formula; system; method; remark; electronic energy of the ninth intermediate relative to the separated reactants (adduct) [kJ/mol]; electronic energy of the tenth transition state relative to the separated reactants (Si-N breaks) [kJ/mol]; electronic energy of the product complex relative to the separated reactants [kJ/mol]
H3PO4-facilitated splitting of the Si–N linkage of Si(NH2)3-NHSi(OH)3 (a molecular model of silicon nitride) by water in aqueous media; plus 3 explicit H2O, etchant conc. 1 M, proceeding associatively; ωB97M-V/SMD//B3LYP-D4; this method missed its lab check; -124.2; -100.2; -196.7